First-principles data

Calculations on Fe2RhV (space group No. 166) with GGA-PBE yield a ΔHf of -0.10 eV per atom. In experiments on WO3 (P21/c), the formation enthalpy is -201.45 kcal/mol (298 K, yellow form). Calculations on tungstia (space group No. 129) with r²SCAN+rVV10 (remark: doubtful: it includes the strain energy of another functional's geometry) yield a ΔHf of -2.31 eV per atom.